Formula & Space group & Case & Functional & Oxygen-17 hyperfine interaction tensor eigenvalue closest to zero [MHz] & Principal component of A(¹⁷O) with the second-largest magnitude [MHz] & Principal component of A(¹⁷O) with the largest absolute value [MHz] & Core spin-polarisation contribution to A_iso(¹⁷O) [MHz] \\
\hline
monoclinic hafnium oxide & No. 14 & hydrogen-tungsten pair (H_{i}–W_{Hf}), charge -1, spin 1, about C1 symmetry, nucleus: O with 2 Hf at 2.04 to 2.06 Å and 1 W at 2.18 Å, 2.18 Å from the atom with the most spin & HSE06 & -0.59 & -2.86 & -5.89 & 0.51 \\